Computed values

| Compound | Space group | Case | Functional | Remark | Result |
|---|---|---|---|---|---|
| bare Si(100) in the p(2×2) buckled-dimer reconstruction | - | Cl atom (in Cl2HSi; bonded to Si; one of 2 alike) of reacted SiHCl3 (split into Cl2HSi (on Si) and Cl (on Si)), θ = 0.85 nm⁻² | r2SCAN ΔSCF on r2SCAN+rVV10 geometries | its lab check passed, but had no case like this; other products may be lower | Cl 2p3/2 core ionization energy (relative to the vacuum level of the surface with no adsorbate, calibrated using one experimental peak) 204.81 eV |
| gas-phase negative ion formation via e⁻ + FeH(CO)$_4$ → Fe(CO)$_4$⁻ + H | - | - | PBE0-D3(BJ)//ωB97X-D3(BJ) | not checked against measurements | thermochemical threshold E$_{th}$(0 K) 0.28 eV |
| Al6Re | Cmcm | r2SCAN structure, axes b < a < c | HSE06 + Boltzmann transport with a constant mean free path | not checked against measurements | transverse orbital magnetoresistance Δρ/ρ at Bλ = 100 T nm (averaged over three axes) 0.82 %; transverse orbital magnetoresistance Δρ/ρ at Bλ = 1000 T nm (averaged over three axes) 23 %; orbital Δρ/ρ (B ∥ I, three-axis average, Bℓ = 100 T nm) 0.37 %; orbital Δρ/ρ (B ∥ I, three-axis average, Bℓ = 1000 T nm) 12 % |
| amorphous Al2O3 | - | reaction Al-O + NH3 → Al-NH2 + H-O of one molecule with one Al-O bond, at one 1.88 Å bond picked for a low transition state, with the attacked Al bonded to 5 O, and the leaving O to 3 Al at angles of 94° and 131° to the bond | PBE0-D3(BJ) on r2SCAN+rVV10 geometries | barely checked against measurements; a learned potential made the glass; other bonds change too; probably about 0.2 eV too low, to judge by coupled cluster on molecules; the search is unsure in glasses with a metal; includes the molecule's move from another atom, where it may react more easily; the attacked bond doesn't fully break | energy barrier relative to the most stable pre-reaction complex at the bond 1.22 eV |
| gas-phase dissociation C2HF3⁺ → CF2=CH⁺ + F | - | parent molecule: trifluoroethylene | ωB97M-V//ωB97X-D3(BJ) | not checked against measurements; a ground state's spin is unsure | energy of dissociation at 0 K 5.47 eV |
| borophosphosilicate glass with three B and two P to 14 Si (modelled as Si28B6P4O75) | - | one HF molecule, at one cell's lowest site, centred 2.1 Å from the nearest atom of the undisturbed glass, closest contact H to O 1.39 Å | PBE0-D3(BJ) on r2SCAN+rVV10 geometries | not checked against measurements; the glass is a bond-switching model; for the intact gas, which may also react with the glass | gas insertion energy E$_{ins}$ (w.r.t. the free gas, negative for binding) -0.55 eV |
| gaseous GaC4Cl2H10NO in the saturated vapor over solid Ga2(dmae)2Cl4 | - | molecular crystal, space group P21/c, Z = 2 in the primitive cell | PBE0-D4//rev-vdW-DF2 | the same calculation in rev-vdW-DF2 missed its lab check on differences between like compounds; melting and decomposition are ignored; this method overstates metal-organics' vapor pressures, on average over tenfold | mole fraction in the saturated vapor at a total pressure of 1 Torr 0.26 |
| electron-impact ion-pair formation from gas-phase WSCl giving WCl⁺ and S⁻ | - | - | r2SCAN-D4//ωB97X-D3(BJ) | not checked against measurements | thermochemical threshold E$_{th}$(0 K) 11.51 eV |